Calculated properties

Compound & System & Method & Remark & Initial-state Bader charge of O (no core hole) [e] & Atoms-in-molecules (AIM) charge on O with the core vacancy present and its charge counted [e] \\
\hline
amorphous HfO₂ with a surface fluorine density of 6.7 nm⁻² & surface O atom (bonded to 2 Hf, and to Si of the adsorbate; 2.3 Å below the adsorbate-free surface's top heavy atom) beside reacted SiCl4 (split into Cl3Si (on O) and Cl (on Hf)), coverage = 0.84/nm2 & r2SCAN on r2SCAN+rVV10 geometries & one small patch, and a learned potential made the glass; the surface is metastable, as it has a lower form; other products may be lower & -1.52 & -0.90 \\